{"formula": "Ni2B", "sg": "I4/mcm, no. 140", "xc": "PET-MAD-S 1.6 (machine-learned potential)", "remark": "without LO-TO splitting", "ω_max(Γ) [1/cm]": 482}
{"formula": "BaGaInS4", "sg": "P4/nbm, no. 125", "xc": "PBEsol", "θ_D^el [K]": 234.2}
{"formula": "MgCu2SiSSe3", "sg": "Cm, no. 8", "xc": "PBEsol", "formation energy per atom [eV atom⁻¹]": -0.6}
{"formula": "IrAg2Cu3", "sg": "P2/m, no. 10", "xc": "SevenNet-l3i5 (machine-learned potential)", "lowest ω_opt(Γ) (< 0 if imaginary) [1/cm]": 41.94}
{"formula": "Ti2CuAl", "sg": "P4/mmm, no. 123", "xc": "LDA", "average volume per atom [Å3/atom]": 14}
{"formula": "MgAl2Se4", "sg": "P-42m, no. 111", "xc": "HISS", "computed bandgap [eV]": 3.5}
{"formula": "ordered Sn0.2Si0.7Ge0.1", "sg": "Cm, no. 8", "xc": "PBEsol", "formation energy per atom [eV atom⁻¹]": 0.1}
{"formula": "BeAg2TiS4", "sg": "I-42m", "case": "-3% uniaxial strain along [100]", "xc": "HSE06", "lattice constant c [Å]": 11.88, "theoretical density [g/cm³]": 4.121, "avg. NN distance r_NN [Å]": 2.256, "d_min(Ti–first shell) [Å]": 2.278, "maximum first-shell bond length around titanium [Å]": 2.278, "strain averaged over the two transverse directions [%]": 1.217}
{"formula": "TaNbS2", "sg": "P-31m", "xc": "r2SCAN", "average volume per atom [Å3/atom]": 15}
{"formula": "CoNiSi2", "sg": "Pmn21", "xc": "rSCAN", "density of states within about 0.2 eV of the Fermi energy [states/eV per atom]": 0.306}
{"formula": "NiAuIn4", "sg": "P4/mmm, no. 123", "xc": "PBEsol", "(ρλ)_c [10⁻¹⁶ Ω m²]": 11.74}
{"formula": "SiC", "sg": "P4_2/mnm, no. 136", "xc": "r2SCANh", "computed smallest direct gap [eV]": 3.920, "lab value": "SiC (cubic, F-43m): smallest direct gap 6.0 eV (300 K)"}
{"formula": "Ti3Pt4", "sg": "I4/mmm, no. 139", "case": "uniaxial strain ∥ [100]: +1.6%", "xc": "HSEsol", "computed bandgap [eV]": 0.0}
{"formula": "Nb7Mo", "sg": "P4/mmm, no. 123", "xc": "PET-OMat-S (machine-learned potential)", "formation energy per atom [eV atom⁻¹]": 0.0}
{"formula": "WMo2STe4Se", "sg": "Cm, no. 8", "xc": "BEEF-vdW", "remark": "doubtful", "electron band mass [m0]": 0.75}
{"formula": "MgIn2SeS3", "sg": "P1, no. 1", "case": "uniaxial strain ∥ [100]: +3.6%", "xc": "r2SCAN", "strain energy [meV per atom]": 2.475, "uniaxial tensile stress (negative in compression) [GPa]": 0.877}